Calculated properties

| Formula | Symmetry | System | Theory | Remark | Result |
|---|---|---|---|---|---|
| α-quartz silicon(IV) oxide | P3₂21 | Hg-on-Si substitution, N↑ − N↓ equivalent to 1 μB at q = +1 and 0 μB at q = 0 | DD-r2SCAN | it has rearranged away from the named sites; the same atoms are lower as another defect; from an extrapolated curve; such barriers missed their lab check, and real ones can be far lower | classical capture barrier from the configuration-coordinate curves (hole capture at charge 0) 0.33 eV |
| monoclinic ZrO2 | P21/c | Hg on Zr's site, net spin 1 μB at charge -1 and 0 μB at charge -2 | DFT (r2SCAN) | one charge is never the lowest (negative U); such barriers missed their lab check, and real ones can be far lower | classical capture barrier from the configuration-coordinate curves (electron capture at charge -1) 1.58 eV; Marcus capture barrier (electron capture at charge -1) 2.24 eV |
| monoclinic HfO2 | P21/c | Be on Hf's site, net spin 0 μB at charge 0 and 1 μB at charge -1, in a metastable form at charge 0 | hybrid DFT (HSE06) | it has rearranged away from the named sites; the same atoms are lower as another defect; one charge is never the lowest (negative U); from an extrapolated curve; such barriers missed their lab check, and real ones can be far lower | classical capture barrier from the configuration-coordinate curves (electron capture at charge 0) 0.00 eV; Marcus capture barrier (electron capture at charge 0) 0.11 eV |
| beta-trisilicon tetranitride | - | Se-on-N substitution, on N bonded to 3 Si at 1.73 Å on average, magnetization 0 μB per cell at charge +1 and 1 μB per cell at charge 0, not the lowest-energy form at charge +1 | DFT (r2SCAN) | one charge is never the lowest (negative U); one vibration describes it poorly; such barriers missed their lab check, and real ones can be far lower | classical capture barrier from the configuration-coordinate curves (hole capture at charge 0) 0.18 eV |
| wurtzite gallium mononitride | - | Mn-on-Ga substitution, N↑ − N↓ equivalent to 2 μB at q = +2 and 3 μB at q = +1 | HISS | such barriers missed their lab check, and real ones can be far lower | classical capture barrier from the configuration-coordinate curves (hole capture at charge +1) 0.02 eV; Marcus capture barrier (hole capture at charge +1) 0.03 eV |
| zinc-blende SiGe | - | interstitial C, ordered alloy, total magnetic moment 1 μB for q = +1 and 0 μB for q = 0 | DFT (r2SCAN) | from an extrapolated curve; such barriers missed their lab check, and real ones can be far lower | classical capture barrier from the configuration-coordinate curves (hole capture at charge 0) 0.00 eV |
| wurtzite AlN | P63mc | N on Al's site, net spin 2 μB at charge -2 and 1 μB at charge -3, in a metastable form at charge -3 | HISS | such barriers missed their lab check, and real ones can be far lower | classical capture barrier from the configuration-coordinate curves (electron capture at charge -2) 0.02 eV; Marcus capture barrier (electron capture at charge -2) 0.02 eV; Marcus capture barrier (hole capture at charge -3) 1.40 eV |
| CuAu-I ordered InGaAs2 | P-4m2 | Pt on Ga's site, net spin 0 μB at charge +1 and 1 μB at charge 0 | hybrid DFT (HSE06) | the spin is unsure; from an extrapolated curve; such barriers missed their lab check, and real ones can be far lower | classical capture barrier from the configuration-coordinate curves (electron capture at charge +1) 0.37 eV |
| beta-gallium sesquioxide | - | Cu-on-Ga substitution, 6-coordinate Ga site, mean Ga–O bond length 2.00 Å, spin-only moments 2 μB (charge 0) and 1 μB (charge -1) | hybrid DFT (HSE06) | the host also self-traps holes; such barriers missed their lab check, and real ones can be far lower | classical capture barrier from the configuration-coordinate curves (hole capture at charge -1) 0.39 eV; Marcus capture barrier (hole capture at charge -1) 0.31 eV |
| α-Al2O3 | R-3c | interstitial O, net spin 2 μB at charge +2 and 1 μB at charge +1 | HISS | the same atoms are lower as another defect; the spin is unsure; such barriers missed their lab check, and real ones can be far lower | classical capture barrier from the configuration-coordinate curves (hole capture at charge +1) 0.23 eV |
| 4H-SiC | P63mc | interstitial O, net spin 1 μB at charge -1 and 0 μB at charge -2, in a metastable form at charge -1 | hybrid DFT (HSE06) | one charge is never the lowest (negative U); the carrier changes its orbital on the way; from an extrapolated curve; such barriers missed their lab check, and real ones can be far lower | classical capture barrier from the configuration-coordinate curves (hole capture at charge -2) 0.07 eV |
| wurtzite ZnO | P63mc | Rh on Zn's site, net spin 2 μB at charge +1 and 3 μB at charge 0 | hybrid DFT (HSE06) | a lower electronic state was found; one vibration describes it poorly; such barriers missed their lab check, and real ones can be far lower | classical capture barrier from the configuration-coordinate curves (electron capture at charge +1) 0.24 eV |
| indium gallium zinc oxide (InGaZnO₄) | P2/m | missing O atom complexed with an Al-on-Zn substitution, cation-ordered structure, O site coordinated by 3 In + 1 Zn (mean distance 2.12 Å), total magnetic moment 0 μB for q = +3 and 1 μB for q = +2 | DFT (r2SCAN) | one charge is never the lowest (negative U); the pair isn't bound at some charges; such barriers missed their lab check, and real ones can be far lower | classical capture barrier from the configuration-coordinate curves (hole capture at charge +2) 0.10 eV |
| diamond cubic Si | Fd-3m | Ga on Si's site next to interstitial C, net spin 1 μB at charge 0 and 0 μB at charge -1, in a metastable form at charge 0 | hybrid DFT (HSE06) | from an extrapolated curve; such barriers missed their lab check, and real ones can be far lower | classical capture barrier from the configuration-coordinate curves (hole capture at charge -1) 1.24 eV |
| bixbyite diindium trioxide | Ia3̄ | Fe-on-In substitution, 6-coordinate In site, mean In–O bond length 2.19 Å, spin-only moments 4 μB (charge +1) and 5 μB (charge 0) | hybrid DFT (HSE06) | the host also self-traps holes; such barriers missed their lab check, and real ones can be far lower | classical capture barrier from the configuration-coordinate curves (hole capture at charge 0) 0.00 eV; Marcus capture barrier (hole capture at charge 0) 0.01 eV |
| diamond-cubic germanium | - | substitutional Cu dopant, N↑ − N↓ equivalent to 2 μB at q = -1 and 1 μB at q = -2 | hybrid DFT (HSE06) | the spin is unsure; from an extrapolated curve; such barriers missed their lab check, and real ones can be far lower | classical capture barrier from the configuration-coordinate curves (electron capture at charge -1) 0.30 eV; classical capture barrier from the configuration-coordinate curves (hole capture at charge -2) 0.87 eV |
| disilicon dinitride oxide (Si₂N₂O) | Cmc2₁ | missing O atom, N↑ − N↓ equivalent to 1 μB at q = +1 and 0 μB at q = 0 | HISS | one charge is never the lowest (negative U); such barriers missed their lab check, and real ones can be far lower | classical capture barrier from the configuration-coordinate curves (electron capture at charge +1) 2.16 eV; Marcus capture barrier (electron capture at charge +1) 2.32 eV; classical capture barrier from the configuration-coordinate curves (hole capture at charge 0) 0.00 eV; Marcus capture barrier (hole capture at charge 0) 0.01 eV |